DFT-HSE06 gives a regular Al atom (as a self-trapping site) near the interface of amorphous Al2O3 on amorphous InGa3Zn2O8 (1.9 Å into the amorphous Al2O3 from interface 2, at a site bonded to 4 O) (remark: one site in one model; shallow levels aren't counted) a stable charge across the gap of amorphous InGa3Zn2O8 of 0.00 e.